Calculated properties

crystal & symmetry & system & theory & remark & result \\
\hline
Pb$_{3}$Ge$_{5}$ & #38 & (010) in-plane biaxial strain of +0.75% & DFT-PBEsol & - & V/N 29 Å³/atom \\
L12 Fe$_{3}$Ge & - & -3% [111] uniaxial strain, lateral dimensions fixed & hybrid DFT (HSE06) & - & calculated E$_{gap}$ 0.0 eV \\
ScAs$_{3}$Se$_{6}$ & #160 & - & evGW0@r²SCAN & - & calculated E$_{gap}$ 1.1 eV \\
In$_{4}$Al$_{3}$As$_{2}$Bi$_{5}$ & #160 & - & OFR2 & doubtful: it includes the strain energy of another functional's geometry & formation energy from the elements -0.1 eV per atom \\
ordered Rb$_{0.5}$Cs$_{0.5}$HgAs & #164 & - & DFT-PBEsol & - & elastic stiffness c44 11.63 GPa; ν$_{VRH}$ 0.259; longitudinal sound speed in the polycrystalline material 2.790 km s⁻¹; shear sound speed (polycrystalline) 1.590 km s⁻¹; Debye characteristic temperature from elastic data 164.4 K \\
KTlI$_{2}$ & #160 & +4.5% [11-20] uniaxial strain & DFT-PBEsol & without LO-TO splitting & highest-frequency Γ mode without LO–TO splitting 106 cm⁻¹ \\
SrNiCu$_{2}$ & #160 & - & vdW-DF-cx & - & average DOS within approximately ±0.2 eV of the Fermi level 0.450 states/eV per atom; average electron speed at the Fermi level 5.386 10⁵ m/s \\
Ga3AlBAs5 & Imm2 & - & DFT (LDA) & - & V/N 20 Å³/atom \\
V$_{2}$AlO & #194 & - & DFT-PBEsol & without LO-TO splitting & highest-frequency Γ mode without LO–TO splitting 567 cm⁻¹ \\
InAlPAs & Pmm2 & -1.5% uniaxial strain along [001] & hybrid DFT (HSE06) & - & calculated E$_{gap}$ 1.7 eV \\
Ag5Ge & Amm2 & - & hybrid DFT (HSE06) & - & calculated E$_{gap}$ 0.0 eV \\
Ta2CN & P3m1 & -3% biaxial strain in the (0001) plane & DFT (r2SCAN) & - & unit-cell parameter a 3.154 Å; cell length c 6.041 Å; ρ$_{calc}$ 12.38 g/cm³; mean nearest-neighbour (NN) spacing 2.032 Å; shortest center-to-vertex distance in the N coordination polyhedron 2.023 Å; d$_{max}$ from N to its first coordination shell 2.089 Å \\
BSe & #166 & - & DFT-PBEsol & - & calculated E$_{gap}$ 1.8 eV \\
Ti$_{3}$S & #167 & - & rev-vdW-DF2 & - & average DOS within approximately ±0.2 eV of the Fermi level 1.057 states/eV per atom \\
GeSb & #225 & lattice parameters set to AuSb values & DFT (LDA) & - & average DOS within approximately ±0.2 eV of the Fermi level 0.452 states/eV per atom; directionally averaged bare plasma frequency 11.43 eV; (ρλ)_avg over directions 5.994 10⁻¹⁶ Ω m² \\
Cs2ScInI4Br2 & P-1 & - & DFT-PBEsol & - & lowest zone-center optical phonon frequency (negative if imaginary) 17.02 cm⁻¹; ⟨ε$_{∞}$⟩ 4.695; static refractive index n(0) averaged over directions 2.167 \\